First-principles data

## water-solvated cation C6H16NO3⁺, singlet, protonated at alcohol O ×3 and amine N; ligand, in any protonation state: triethanolamine
ωB97M-V/SMD//B3LYP-D4 with no outer waters results
q_IAO(most negative donor atom): -0.65 e
IAO charge on the most positive H: 0.415 e